Simulation summary

r2SCAN predicts that La2RuPd (Amm2) has a width of the hyperbolic region of 0.00 eV and an average interband ε₂ between 800 and 2500 nm of 34. r2SCAN gives HfTi2Ga4 intermetallic (I4/mmm) a wavelength of the reflectance dip of 550 nm and a reflectance at the dip of 44 %. r2SCAN+rVV10 predicts that TlPCl3 (P-1) has an atomic volume of 31.5 Å³ per atom. r2SCAN predicts that V3Al2N (vanadium aluminum nitride) (P4132) has a V 3d PDOS at EF (states/eV/V atom) of 0.68, an Al 3p PDOS at EF (states/eV/Al atom) of 0.059 and a N 2p PDOS at EF (states/eV/N atom) of 0.053.